According to r²SCAN+rVV10, trisilylamine adsorbed on α-cristobalite SiO2(101) with 4.9 single silanols per nm² (coverage 0.61 per nm², intact) has a deformation energy of the surface of 0.04 eV, a deformation energy of the adsorbate of 0.05 eV, an interaction energy of the deformed adsorbate and surface of -0.59 eV and a nonlocal dispersion term of the adsorption energy of -0.31 eV.
According to r²SCAN+rVV10, PH3 adsorbed on amorphous Al2O3 with 7.2 F per nm² (coverage 0.90 per nm², intact) (remark: one small patch, and a learned potential made the glass; the surface is metastable, as it has a lower form) has a deformation energy of the surface of 0.31 eV, a deformation energy of the adsorbate of 0.09 eV, an interaction energy of the deformed adsorbate and surface of -1.26 eV, a nonlocal dispersion term of the adsorption energy of -0.13 eV, a zero-point energy change on adsorption of 0.08 eV and a highest harmonic wavenumber of the adsorbate of 2482 cm-1.
According to r²SCAN+rVV10, (benzene)(1,3-cyclohexadiene)ruthenium adsorbed on amorphous HfO2 with 6.7 OH per nm² (coverage 0.84 per nm², intact) (remark: one small patch, and a learned potential made the glass) has a deformation energy of the surface of 0.04 eV, a deformation energy of the adsorbate of 0.03 eV, an interaction energy of the deformed adsorbate and surface of -1.28 eV and a nonlocal dispersion term of the adsorption energy of -0.77 eV.
At the r²SCAN+rVV10 level, MoF6 on free-standing monolayer MoS2 with 1/16 of the top-layer S atoms removed (coverage 0.72 per nm², intact) (remark: the gap nearly closes, so it's sensitive to the cell and method) shows a deformation energy of the surface of 0.00 eV, a deformation energy of the adsorbate of 0.01 eV, an interaction energy of the deformed adsorbate and surface of -0.39 eV and a nonlocal dispersion term of the adsorption energy of -0.27 eV.
According to r²SCAN+rVV10, 1,3-dimethylimidazol-2-ylidene adsorbed on Si0.5Ge0.5(100)-(2×1), with one H on each dimer atom (coverage 0.82 per nm², intact) (remark: one random arrangement of the alloy; at best metastable, as a reacted form is lower in r2SCAN+rVV10; a bond of the surface opens) has a deformation energy of the surface of 2.70 eV, a deformation energy of the adsorbate of 0.14 eV, an interaction energy of the deformed adsorbate and surface of -3.59 eV and a nonlocal dispersion term of the adsorption energy of -0.42 eV.
According to r²SCAN+rVV10, NbCl5/Si(100)-(2×1) with OH and H on opposite ends of each dimer and every OH on the same side of the row (coverage 0.85 per nm², intact) has a deformation energy of the surface of 0.31 eV, a deformation energy of the adsorbate of 0.43 eV, an interaction energy of the deformed adsorbate and surface of -2.13 eV, a nonlocal dispersion term of the adsorption energy of -0.48 eV, a zero-point energy change on adsorption of 0.02 eV and a highest harmonic wavenumber of the adsorbate of 412 cm-1.
According to r²SCAN+rVV10, benzene adsorbed on bare monoclinic ZrO2(-111) (coverage 0.75 per nm², intact) has a deformation energy of the surface of 0.14 eV, a deformation energy of the adsorbate of 0.01 eV, an interaction energy of the deformed adsorbate and surface of -1.05 eV and a nonlocal dispersion term of the adsorption energy of -0.44 eV.
At the r²SCAN+rVV10 level, hexafluoroacetylacetone (enol) adsorbed on hydroxylated wurtzite ZnO(10-10), with 3.0 terminal OH, 3.0 bridging OH and 3.0 H2O per nm² (coverage 0.75 per nm², intact) (remark: at best metastable, as a reacted form is lower in r2SCAN+rVV10) shows a deformation energy of the surface of 0.07 eV, a deformation energy of the adsorbate of 0.04 eV, an interaction energy of the deformed adsorbate and surface of -0.88 eV and a nonlocal dispersion term of the adsorption energy of -0.46 eV.
At the r²SCAN+rVV10 level, CF2 adsorbed on bare rutile TiO2(110) (coverage 0.87 per nm², intact) shows a deformation energy of the surface of 1.97 eV, a deformation energy of the adsorbate of 0.15 eV, an interaction energy of the deformed adsorbate and surface of -3.78 eV, a nonlocal dispersion term of the adsorption energy of -0.24 eV, a zero-point energy change on adsorption of 0.11 eV and a highest harmonic wavenumber of the adsorbate of 1054 cm-1.
At the r²SCAN+rVV10 level, HCl adsorbed on the clean Nb(110) surface (coverage 0.81 per nm², intact) (remark: at best metastable, as a reacted form is lower in r2SCAN+rVV10) shows a deformation energy of the surface of 0.07 eV, a deformation energy of the adsorbate of 0.00 eV, an interaction energy of the deformed adsorbate and surface of -0.43 eV, a nonlocal dispersion term of the adsorption energy of -0.15 eV, a zero-point energy change on adsorption of 0.02 eV and a highest harmonic wavenumber of the adsorbate of 2748 cm-1.
According to r²SCAN+rVV10, Si2Cl6 adsorbed on bare Ti-terminated TiN(111) (coverage 1.08 per nm², intact) (remark: the slab's magnetism is unchecked; the slab's magnetism is probably much exaggerated; at best metastable, as a reacted form is lower in r2SCAN+rVV10) has a deformation energy of the surface of 0.04 eV, a deformation energy of the adsorbate of 0.05 eV, an interaction energy of the deformed adsorbate and surface of -0.98 eV and a nonlocal dispersion term of the adsorption energy of -0.54 eV.
At the r²SCAN+rVV10 level, Mn(EtCp)2 adsorbed on bare Cu(111) (coverage 0.67 per nm², intact) shows a deformation energy of the surface of 0.00 eV, a deformation energy of the adsorbate of 0.02 eV, an interaction energy of the deformed adsorbate and surface of -1.26 eV and a nonlocal dispersion term of the adsorption energy of -0.70 eV.
According to r²SCAN+rVV10, tBuCOOH adsorbed on amorphous Si3N4 with 4.3 NH2 and 4.3 NH per nm² (coverage 0.86 per nm², intact) (remark: one small patch, and a learned potential made the glass; the surface is metastable, as it has a lower form) has a deformation energy of the surface of 0.06 eV, a deformation energy of the adsorbate of 0.18 eV, an interaction energy of the deformed adsorbate and surface of -1.32 eV and a nonlocal dispersion term of the adsorption energy of -0.35 eV.